Calculated properties

| Compound | Space group | Case | Functional | Remark | Surface energy [J/m2] |
|---|---|---|---|---|---|
| AlGaCuO4 (001) | P4_122 | - | r2SCAN+U | - | 1.42 |
| BaCaSiO4 | P3 | (10-10) surface | DFT-r2SCAN | perhaps lowered by a distortion | 1.05 |
| NaLiMgSn2Se4 | R3m | (10-14) surface | r2SCAN+rVV10 | - | 0.45 |
| Zr2AlTe2 (001) | I4/mmm | - | r2SCAN+rVV10 | - | 0.29 |
| GaFe9 (310) | P4/m | - | DFT-r2SCAN | - | 2.37 |
| Ni4GeSi | Pmn21 | (120) surface, no spin | DFT-r2SCAN | - | 1.65 |
| Sr5H2Si2O8 (100) | P2_1/c | - | DFT-r2SCAN | - | 0.78 |
| Ga3RbO5 (211) | P2_12_12_1 | - | DFT-r2SCAN | may be polar | 0.90 |